DFT results

compound & symmetry & system & method & remark & result \\
\hline
Sc₂Cu₂Sn & Cmmm & - & PBEsol & - & bulk modulus 94 GPa \\
Li2MgRuO4 & P2/m & - & CAM-B3LYP & doubtful & calculated widest gap near the Fermi level 5.310 eV \\
TiNb2Ga4 & I4/mmm & neutral Ti vacancy, 28-atom cell, from the pure elements & r2SCAN & - & formation energy 2.32 eV \\
Mg₂Pt₃Al(010) surface & Cmmm & 6.2 Å film & v2-sregTM & - & work function 4.45 eV \\
pyrite-type ZnO₂ & - & - & PBEsol & - & calculated smallest direct gap 2.364 eV \\
Sc₆Ir₅Pt & Cmmm & neutral scandium-on-iridium antisite (site 1 of 3), 36-atom cell & r2SCAN & - & mean outward shift of the defect site's first shell of neighbours 0.024 Å; largest shift of a host atom 0.154 Å \\
LaPdCuGa & R3m & - & PET-OMat-S (machine-learned potential) & - & bulk modulus 73 GPa \\
CoNi2Cu2Al5 & P4mm & - & PBEsol & - & bulk modulus 157 GPa \\